DFT results

r2SCAN+rVV10 run on Ag₂Ti₂VO₆(PO₄) (P2₁), (100) face finished: ionization energy = 6.61 eV
r2SCAN+rVV10 run on LiNb₃SbBr₃Cl₄ (P3m1) finished: density = 4.47 g/cm³, energy above competing phases = 134 meV/atom, cohesive energy = 4.10 eV/atom
DFT (r2SCAN) run on ordered Ge₀.₉Si₀.₁ (R3m), temperature: 300 finished: lattice thermal conductivity in its best direction at 300 K by the Boltzmann equation in r2SCAN = 51.06 W/(m K), mean lattice thermal conductivity with one isotope of each element at 300 K by the Boltzmann equation in r2SCAN = 51.94 W/(m K), share of the heat-carrying phonons' scattering that is by four-phonon collisions at 300 K by the Boltzmann equation in r2SCAN = 7.9 %, free path beyond which half of the heat is carried at 300 K by the Boltzmann equation in r2SCAN = 331.0 nm, lattice thermal conductivity along a at 300 K by the Boltzmann equation in r2SCAN = 51.06 W/(m K), lattice thermal conductivity along b at 300 K by the Boltzmann equation in r2SCAN = 51.06 W/(m K)
r2SCAN+U run on Mg3VO4 (R-3m) finished: shear modulus = 128 GPa, Young's modulus = 307 GPa